First-principles data

crystal	space group	theory	result
Ga1 Pd1 Sc3 Sn1	I4/mmm	r2SCAN	density 5.985 g/cm³; mean distance to the nearest neighbour 2.937 Å; lattice constant a 4.594 Å; lattice constant c 22.60 Å; mean distance from Ga to its 14 nearest neighbours 3.212 Å; mean distance from Sn to its 14 nearest neighbours 3.213 Å
Co2 Cu1 Ni4 Pt3	C2	r2SCAN	density 13.47 g/cm³; mean distance to the nearest neighbour 2.529 Å; lattice constant a 4.478 Å; lattice constant b 12.97 Å; lattice constant c 4.476 Å; β of the conventional cell 108.4 °
Cu2 Ge1 Hg1 S2 Te2	Pmn2₁	r2SCAN	density 6.162 g/cm³; mean distance to the nearest neighbour 2.414 Å; lattice constant a 8.251 Å; lattice constant b 6.976 Å; lattice constant c 6.739 Å; mean distance from S to its 4 nearest neighbours 2.402 Å
Ga1 Hf1 Sb2 Zr5	Amm2	r2SCAN	density 7.997 g/cm³; mean distance to the nearest neighbour 2.862 Å; lattice constant a 3.927 Å; lattice constant b 13.19 Å; lattice constant c 7.602 Å; mean distance from Hf to its 11 nearest neighbours 3.111 Å
ordered Hf₂NiAs₀.₂₅P₀.₇₅	Cm	r2SCAN	density 11.64 g/cm³; mean distance to the nearest neighbour 2.477 Å; lattice constant a 10.36 Å; lattice constant b 7.186 Å; lattice constant c 7.520 Å; β of the conventional cell 111.1 °
Ag6 Au2 Li3	C2/m	r2SCAN	density 9.711 g/cm³; mean distance to the nearest neighbour 2.816 Å; lattice constant a 8.963 Å; lattice constant b 4.079 Å; lattice constant c 10.30 Å; β of the conventional cell 105.3 °
Ag3 Ni1 Pt1 Y3	P6̄2c	r2SCAN	density 8.291 g/cm³; mean distance to the nearest neighbour 2.855 Å; lattice constant a 7.314 Å; lattice constant c 7.299 Å; mean distance from Pt to its 9 nearest neighbours 2.893 Å; mean distance from Ni to its 9 nearest neighbours 2.858 Å
B4 Ir1 Pt1	Pmm2	r2SCAN	density 12.15 g/cm³; mean distance to the nearest neighbour 1.910 Å; mean distance from Ir to its 8 nearest neighbours 2.214 Å; mean distance from Pt to its 8 nearest neighbours 2.236 Å